DFT results

bare TiN(100) surface, reaction MoCl5 → MoCl4* + Cl* at a full inhibitor layer of imidazole (bound by imidazole → C3H3N2* + ½ H2; 3.9 per nm²), in-plane cell area 1.78 nm² by rev-vdW-DF2//r2SCAN+rVV10 (remark: not checked against measurements; from a constrained structure, not a true saddle) => TS energy relative to separated reactants -1.55 eV, inhibitor-induced shift in transition-state energy (inhibited minus uninhibited surface, each at its best site) 3.28 eV
amorphous SiO2 surface with an OH density of 4.1 nm⁻², reaction O-[C3H9Si]* + Al(iBu)3 → O-Al(iBu)2* + [C3H9Si]iBu (Al(iBu)3 = triisobutylaluminium) at a full inhibitor layer of (dimethylamino)trimethylsilane (bound by SiMe3(NMe2) + H* → SiC3H9* + C2H7N; 2.8 per nm²), in-plane cell area 1.45 nm² by rev-vdW-DF2//r2SCAN+rVV10 (remark: not checked against measurements; from a constrained structure, not a true saddle; one patch of a glass that a learned potential made; the slab has a lower form) => TS energy relative to separated reactants 1.74 eV, ΔE‡ (from the adsorbed state) 2.40 eV
amorphous HfO2 surface with an OH density of 6.7 nm⁻², reaction O-H* + LaCp3 → O-La(C5H5)2* + CpH (LaCp3 = tris(cyclopentadienyl)lanthanum) at a full inhibitor layer of aniline (bound by aniline + OH* → C6H6N* + H2O; 4.2 per nm²), less one molecule per cell,, in-plane cell area 1.19 nm² by optB88-vdW//r2SCAN+rVV10 (remark: not checked against measurements; a surface atom is drawn up, over an unknown barrier; an unconfirmed saddle; one patch of a glass that a learned potential made) => TS energy relative to separated reactants 0.56 eV, ΔE‡ (from the adsorbed state) 1.90 eV, inhibitor-induced shift in transition-state energy (inhibited minus uninhibited surface, each at its best site) 1.87 eV
amorphous Al2O3 surface with an OH density of 7.2 nm⁻², reaction O-[C3H9Si]* + WOCl4 → O-WOCl3* + [C3H9Si]Cl at a full inhibitor layer of (dimethylamino)trimethylsilane (bound by SiMe3(NMe2) + H* → SiC3H9* + C2H7N; 2.7 per nm²), less one molecule per cell,, in-plane cell area 1.11 nm² by r2SCAN+rVV10 (remark: not checked against measurements; one patch of a glass that a learned potential made; the slab has a lower form) => TS energy relative to separated reactants 0.06 eV, ΔE‡ (from the adsorbed state) 1.41 eV, reaction energy from the separated reactants to the adsorbed products -1.37 eV, overall reaction energy, separated reactants to separated products -0.79 eV
clean W(110), reaction AlMe2(OiPr) → AlMe(OiPr)* + Me* (AlMe2(OiPr) = isopropoxodimethylaluminium) at a full inhibitor layer of butanethiol (bound by BuSH → C4H9S* + ½ H2; 6.1 per nm²), in-plane cell area 1.48 nm² by r2SCAN+rVV10 (remark: not checked against measurements; a higher saddle may lie on the way; from a constrained structure, not a true saddle; the inhibitors move aside, over an unknown barrier) => TS energy relative to separated reactants 2.61 eV, ΔE‡ (from the adsorbed state) 2.98 eV, inhibitor-induced shift in transition-state energy (inhibited minus uninhibited surface, each at its best site) 5.60 eV
clean Ru(0001), reaction C3H8N* + H2O → NMe3 + OH* at a full inhibitor layer of trimethylamine (bound by NMe3 → C3H8N* + ½ H2; 3.2 per nm²), in-plane cell area 1.57 nm² by rev-vdW-DF2//r2SCAN+rVV10 (remark: r2SCAN+rVV10 missed its lab check on layers' densities and losses) => TS energy relative to separated reactants 0.49 eV, reaction energy from the separated reactants to the adsorbed products -0.30 eV, overall reaction energy, separated reactants to separated products 0.45 eV, ΔE_rxn (separated reactants → separated products, surface annealed) 0.16 eV, byproduct desorption energy, E_des 0.75 eV
clean Cu(111), reaction [C8H17O3P]H* + HfCp(NMe2)3 → [C8H17O3P]Hf(C5H5)(NMe2)2* + HNMe2 (HfCp(NMe2)3 = (cyclopentadienyl)tris(dimethylamido)hafnium) at a full inhibitor layer of octylphosphonic acid (bound by OctPO3H2 → PC8H18O3* + ½ H2; 5.4 per nm²), less one molecule per cell,, in-plane cell area 1.48 nm² by r2SCAN+rVV10 (remark: not checked against measurements; a structure isn't fully relaxed; the reference layer relaxed to a lower form; the top may be a constrained point on the way into the layer) => TS energy relative to separated reactants 3.14 eV